Computed values

r²SCAN+rVV10 gives the band of the O-H stretch of weakly hydrogen-bonded OH bonded to Si (the lower in wavenumber of 2 such; 2 modes per cell) at the reacting site before the step O-H* + SiPh(OMe)3 → O-SiPh(OMe)2* + MeOH on (101) surface of α-cristobalite SiO2 with 4.9 Q³ silanols/nm² (1.6 nm² cell) (remark: such values missed their lab check in r2SCAN+rVV10; rough for a hydrogen-bonded group) a Morse-estimated fundamental ν01 of 3499 cm^-1.
r²SCAN+rVV10 predicts that the band of the N-H stretch of weakly hydrogen-bonded NH2 bonded to Hf and Si (the lower in wavenumber of 2 such; one mode per cell) at the reacting site after the step N-H* + HfI4 → N-HfI3* + HI on (0001) face of beta-Si3N4 carrying 6.0 NH2 sites and 6.0 NH sites per nm² (1.5 nm² cell) (remark: such values missed their lab check in r2SCAN+rVV10; the product may have lower forms; rough for a hydrogen-bonded group) has a Morse-estimated fundamental ν01 of 3088 cm^-1.